Simulation summary

With PBEsol on HSE06 geometries, we obtain for the F_O defect in monoclinic ZrO2 (charge 0, spin 1/2, on the O site with 3 Zr at a mean 2.09 Å, about C1 symmetry, nucleus: Zr with 7 O at 2.06 to 2.29 Å, 5.73 Å from the atom with the most spin) (remark: hardly checked against measurements for such a metal; much of the isotropic part may be the PAW potential's error; the isotropic part is numerically unsure by about 3 MHz; the orbital term is left out, and may be large; the isotropic part lacks core polarization) a ⁹¹Zr isotropic hyperfine coupling constant of -7.23 MHz.
Calculations on Sb on Hf's site in HfZrO4 (Pc) (polar orthorhombic phase, Hf and Zr in alternate (001) planes, charge -2, spin 1/2, about C1 symmetry, nucleus: Zr with 7 O at 2.13 to 2.35 Å, with the most spin) with r2SCAN on HSE06 geometries (remark: hardly checked against measurements for such a metal; this charge is never the stable one; a lower, rearranged state exists; much of the isotropic part may be the PAW potential's error; the isotropic part is numerically unsure by about 3 MHz; the orbital term is left out, and may be large; the isotropic part lacks core polarization; in a test radical the isotropic part was over 25% off the all-electron value) yield a ⁹¹Zr isotropic hyperfine coupling constant of 38.0 MHz.